DFT results

V5Pt in Cmmm by PET-OMat-S (machine-learned potential) -> bulk modulus B 200 GPa